rev-vdW-DF2 predicts that Pt5PdTe6S6 in Cm has a V/N of 22 Å³ per atom.

PET-OMAD-S (machine-learned potential) gives Pd4Ag2Au in C2 a V/N of 15 Å³ per atom.